Calculated properties

When the reaction P-O + H2O → P-OH + H-O of one molecule with one P-O bond in Si28B6P4O75 model of BPSG with three B and two P for every 14 Si (at one 1.57 Å bond picked for a low transition state, with the attacked P bonded to 4 O, and the leaving O to 1 P and 1 Si at an angle of 128° to the bond, at the transition state) is calculated with r2SCAN+rVV10 (remark: the glass is a bond-switching model; the highest of 2 saddles; the H passes by way of another atom; a higher saddle may lie on the way), the net Bader charge of the phosphorus atom under attack is 3.72 e, the QTAIM charge of the leaving O atom is -1.59 e, the Bader charge on the O atom of the molecule is -1.32 e and the Bader charge on the transferred H atom is 0.64 e.